Q: What does ωB97X-D3(BJ) give for gaseous ZnCl2(CO) (name: carbonyldichlorozinc)?
A: The zero-point energy is 0.243 eV, the lowest harmonic wavenumber is 44 cm-1 and the highest harmonic wavenumber is 2294 cm-1.

Q: What does RPBE ΔSCF on r²SCAN+rVV10 geometries give for a Cl atom (in Cl2P; bonded to P, and to Ir of the surface) of reacted PCl3 (split into Cl2P (on Ir and O) and Cl (on Ir)) on Ir(111), with a quarter layer of O in fcc hollows (2×2) (coverage 0.98 per nm²) (remark: not checked against measurements; other products may be lower)?
A: The core-level Cl 2p3/2 binding-energy shift (relative to Cl bonded to P in gaseous PCl3, after adding the adsorbate-free surface's work function) is -1.92 eV.